Simulation summary

MnAlBO4 in Pnma by r2SCAN+U -> shear elastic modulus 90 GPa, Young's modulus (Y) 232 GPa
orthorhombic Au3Sb3Sc2 in Imm2 by r²SCAN -> shear elastic modulus 33 GPa, Young's modulus (Y) 88 GPa